Calculated properties

## Rb3AsS4 (space group I-43m)
DFT (PBEsol) results
static dielectric constant: 8.3

## cubic Na3SbSe4, under 6 GPa pressure
DFT (PBEsol) results
remark: doubtful
static dielectric constant: 12.6

## Ga2SeTe2 (space group Imm2)
DFT (PBEsol) results
remark: doubtful
static dielectric constant: 13.9

## GaAlP2 (space group P3m1)
DFT (PBEsol) results
static dielectric constant: 11.6

## KRb2Ag3BiSb (space group R3m)
DFT (PBEsol) results
static dielectric constant: 15.6

## Na2BeSnP2 (space group P3m1)
N12 results
static dielectric constant: 13.9

## MgZnO2 (space group C2/m)
DFT (PBEsol) results
static dielectric constant: 16.2

## Al6P4SbAs (space group C222)
DFT (PBEsol) results
remark: doubtful
static dielectric constant: 11.4